TiNb2Al8 (C2/m) by DFT-PBEsol (remark: doubtful: it includes the strain energy of another functional's geometry) => formation energy -0.34 eV per atom
wurtzite AlN (P63mc) by DFT-PBEsol (remark: doubtful: it includes the strain energy of another functional's geometry) => formation energy -1.53 eV per atom [experiment: formation enthalpy = -318.6 kJ/mol (298 K)]
CaCuP (P63/mmc) by DFT-PBE (remark: doubtful: it includes the strain energy of another functional's geometry) => formation energy -0.88 eV per atom
BiSbS3, 2D sheet by DFT-PBE => formation energy -0.28 eV per atom